Computed values

FeRuSi (#164)
functional: GGA-PBE
formation energy from the elements: -0.38 eV/atom

Ti3ReC4 (R-3m)
functional: r²SCAN
formation energy from the elements: -0.61 eV/atom

MgHg(SCN)4 (#2)
functional: r²SCAN
formation energy from the elements: -0.03 eV/atom

BaGa2SiSe6 (#1)
functional: r²SCAN
formation energy from the elements: -1.05 eV/atom

ZrCl4 (#13)
functional: r2SCAN+rVV10
formation energy from the elements: -2.16 eV/atom
measured: formation enthalpy -982 kJ/mol (298 K)

NaVO3 (#148)
functional: GGA-PBEsol
formation energy from the elements: -2.29 eV/atom
measured: NaVO3 (C2/c): formation enthalpy -1145.8 kJ/mol (298 K)

Ba3Sn4F2 (#139)
functional: r2SCAN+rVV10
formation energy from the elements: -1.65 eV/atom

Li2PtO3 (C2/m)
functional: r²SCAN
formation energy from the elements: -1.50 eV/atom